Computed values

r2SCAN+rVV10 predicts that iPrOH adsorbed on Si(100)-(2×1), with one H on each dimer atom (not dissociated, surface concentration 0.85E14 cm-2) has a minimum nonbonded O(ads)···Si(surf) distance of 3.32 Å.
r2SCAN+rVV10 gives N2O adsorbate on the (0001) surface of α-quartz SiO2 with a geminal silanol coverage of 9.7 per nm² (not dissociated, surface concentration 0.70E14 cm-2) a minimum nonbonded O(ads)···Si(surf) distance of 3.30 Å, a largest N-O bond length change upon adsorption of 0.003 Å and a largest-magnitude change in N-N bond length on adsorption (signed) of -0.002 Å.